V_O + 2H near the interface of a-Al2O3 on bixbyite In2O3(001) (at a depth of 2.4 Å from interface 1 in bixbyite In2O3) was studied in HISS (remark: one site in one model; a metastable level in HSE06; the passivant doesn't stay bonded at the defect; a nearby site is lower; a lower state of another sort isn't counted; its depth differs with its charge; the same calculation in HSE06 missed its lab check), where its thermodynamic charge transition level ε(+4/+3) above the valence-band maximum of bixbyite In2O3 equals 3.23 eV.